Formula & Symmetry & System & measured & Method & Remark & Result \\
\hline
rhombohedral LuAlO3 & R3m & (0001) plane strained biaxially by -3% & - & DFT-PBE & - & computed lowest direct band-gap energy E_dir 3.823 eV \\
Sn2Ge2Se3Te & Pm & - & - & rev-vdW-DF2 & - & shortest bond length from Ge to its first coordination sphere 2.589 Å; largest Ge–ligand distance in the first coordination shell 2.830 Å \\
CoCuAl & Imma & at 12 GPa & - & DFT-PBE & - & volume per atom 11.9 Å3/atom \\
GeBi2Te4 & - & sheet & - & DFT-PBE & doubtful & ionization energy 4.63 eV \\
L11 PtAg & R-3m & - & - & TPSS & - & volume per atom 16.0 Å3/atom \\
tetragonal SrCaMn2O6 & P4/mmm & - & - & DFT-PBEsol & not the ground state & E_f -2.34 eV atom⁻¹ \\
tetragonal Sr2SnZrO6 & I4/m & - & - & DFT-PBEsol & - & lowest zone-center optical phonon frequency (negative if imaginary) -79.51 1/cm; mean high-frequency relative permittivity 4.365; polarization-averaged long-wavelength refractive index 2.089; birefringence n∥ − n⊥ relative to the optic axis 0.032 \\
TiAl2 & Cmmm & - & - & DFT-PBEsol & - & computed electronic band gap 0.00 eV \\
trigonal Mn2SeTe & P3m1 & - & - & DFT-PBE & not the ground state & average Fermi velocity 1.480 10⁵ m/s; largest local spin magnetic moment μ_spin 4.313 μB \\
rhombohedral Ga2O3 & R-3c & lattice fixed to that of Al2O3 & unstrained Ga2O3 (α, corundum, R-3c): band gap = 5.1 eV & hybrid DFT (HSE06) & - & computed electronic band gap 5.82 eV \\
Fe4Pd & R-3m & - & - & EAM (force field) & - & bulk elastic modulus 183 GPa \\
monoclinic WMo2N3 & C2/m & - & - & DFT-PBE & - & volume per atom 10.1 Å3/atom \\
LiMgO2 & P4/mmm & at 10 GPa & - & DFT-PBEsol & - & a-axis lattice constant 3.791 Å; cell parameter along the c axis 2.601 Å; crystal density 2.810 g/cc; average nearest-neighbour interatomic distance 1.996 Å; average nearest-neighbor distance at the 2-coordinate O site 1.895 Å \\
tetragonal CsCeO2 & P4/mmm & uniaxial strain ε = -1% along [001] & - & PET-OMat-S (machine-learned potential) & - & strain-induced change in total energy 0.042 meV atom⁻¹; uniaxial tensile stress (negative in compression) -0.106 GPa \\
rhombohedral PbGeAs2 & R3m & - & - & PBE+D3(BJ) & - & a-axis lattice constant 3.982 Å; cell parameter along the c axis 26.25 Å; crystal density 5.940 g/cc; average nearest-neighbour interatomic distance 2.528 Å \\
monoclinic In5Al3P7As & Cm & (001) plane strained biaxially by -3% & - & GFN1-xTB (tight binding) & - & strain-induced change in total energy 11.21 meV atom⁻¹; average in-plane normal stress (+ tensile, − compressive) -2.527 GPa \\
rhombohedral RuNiSi4 & R-3m & at 2.5 gigapascals & - & vdW-DF & - & DOS within ~0.2 eV of EF 0.344 states/eV per atom \\
HgMg3S3Se & P3m1 & - & - & DFT-PBE & without LO-TO splitting & highest-frequency Γ mode without LO–TO splitting 359 1/cm \\
LiAgF4 & P21/c & +1.5% uniaxial strain along [100] & - & DFT-PBEsol & doubtful & harmonic average of the effective mass of holes over crystal directions 4.473 m_0 \\
In3GaTe4 & - & sheet, +4.5% biaxial strain in its plane & - & DFT-PBE & - & average nearest-neighbour interatomic distance 2.793 Å; thickness excluding van der Waals radii 5.354 Å; shortest bond length from In to its first coordination sphere 2.673 Å; largest In–ligand distance in the first coordination shell 2.956 Å \\
AlB2-type MgB2 & P6/mmm & - & - & DFT-PBEsol & - & DOS within ~0.2 eV of EF 0.235 states/eV per atom; average Fermi velocity 8.388 10⁵ m/s \\
trigonal TaSiC2 & P3m1 & - & - & rev-vdW-DF2 & - & DOS within ~0.4 eV of EF 0.213 states/eV per atom \\
hexagonal LiNbNCl & P-6m2 & - & - & PBE+D3(BJ) & - & E_f -0.96 eV atom⁻¹ \\
rhombohedral Ta5C2N3 & R-3m & - & - & PET-OMat-S (machine-learned potential) & without LO-TO splitting & highest-frequency Γ mode without LO–TO splitting 612 1/cm \\